Computed values

Q: What does optB88-vdW//rev-vdW-DF2 give for the surface reaction cyclo[C(CHCH3)CH(O)CHCHCH](ads) → cyclo[C(CHCH2)CH(O)CHCHCH](ads) + H(ads) on Rh(100) (remark: the same calculation in rev-vdW-DF2 missed its lab check)?
A: The activation energy (E_a) relative to the adsorbed reactant state is 0.48 eV.

Q: What does r2SCAN meta-GGA give for Ge segregant at the Ti-terminated Mo(110)/TiN(111) coincidence interface (one solute atom per 0.98 nm², matched at 14:13 surface cells, rotated by 0.8°, TiN strained by 0.2% and -2.7%) (remark: this method missed its lab check; an idealized interface, with no sites tried inside the TiN)?
A: The change in ideal work of separation per segregant atom, Rice-Wang thermodynamic model, segregant on the TiN fracture surface (negative if embrittling) is -0.25 eV and the shift in the work of separation per unit interface area due to segregation, for cleavage leaving the solute on TiN is -0.04 J/m2.

Q: What does r2SCAN meta-GGA give for TiAl in P4/mmm, #123 (L10 structure, in compression along [110], other stresses relaxed) (remark: past the first instability in r2SCAN)?
A: The [001] lateral strain at a longitudinal compressive strain of 14% is 6.6 %, the [001] lateral strain at a longitudinal compressive strain of 16% is 7.6 %, the [001] lateral strain at a longitudinal compressive strain of 18% is 7.8 %, the [001] lateral strain at a longitudinal compressive strain of 20% is 8.9 %, the [001] lateral strain at a longitudinal compressive strain of 22% is 9.9 % and the [001] lateral strain at a longitudinal compressive strain of 24% is 10.2 %.

Task: estimate the r2SCAN meta-GGA result for a B atom occupying a Ga lattice site complexed with a Be atom occupying a Ga lattice site (B_Ga–Be_Ga) in wurtzite GaN in P6_3mc, #186 (charge 0, Cs symmetry, local vibrational mode: the 7th highest of 11, in a phonon gap).
Answer: mode kinetic energy fraction on N at 1.60 Å from the defect's B 0.06, mode kinetic energy fraction on N at 1.67 Å from the defect's B 0.03 and mode kinetic energy fraction on N at 1.69 Å from the defect's Be 0.02

Task: estimate the rev-vdW-DF2 result for Si2H6(ads) → SiH3SiH2(ads) + H(ads) on Si-terminated CoSi2(111), iPr-dad-precovered at 0.7 nm⁻² (1.49 nm² cell, iPr-dad: 1,4-diisopropyl-1,4-diazabutadiene) (remark: not checked against measurements).
Answer: reaction energy for separately adsorbed reactants and products -1.06 eV

Q: What does HSE06 on r2SCAN geometries give for an In atom (bonded to 5 O; 3.65 Å from the defect) at an O vacancy holding one H (charge -1; as H on metal; the missing O was bonded to 3 In and 1 Zn; nearest metals In at 1.9 Å, In at 2.1 Å, In at 2.6 Å, Zn at 2.7 Å and In at 2.9 Å) in amorphous In-Zn oxide (In:Zn = 2:1) (remark: such values missed their lab check, which had only other elements; a learned potential made the glass; it may ionize in a larger cell; metals trap two of the electrons, and in HSE06 such forms are almost never as stable as charge +1)?
A: The ¹¹⁵In C_Q is 208 MHz.

Task: estimate the HSE06 hybrid DFT result for interstitial H in amorphous In-Al-Zn-O with an In:Al:Zn atomic ratio of 3:1:2 (154-atom sample no. 6) (remark: a learned potential made the glass; not checked against measurements; the RPA puts such levels lower in energy).
Answer: (+1/-1) CTL below the CBM (minimum-energy site for each charge, hydridic H only at -1) -0.83 eV and E_CBM − ε(+1/-1), each charge state in its own ground-state site -0.46 eV

Q: What does rev-vdW-DF2 give for the reaction Mo(CH2CHCH2)Cp(CO)2* + O* → Mo(CH2CHCH2)(CO)2* + cyclo[CH(O)CHCHCHCH]* on Mo(111) (remark: this method puts whole depositions too far uphill)?
A: The reaction energy for separately adsorbed reactants and products is 0.43 eV.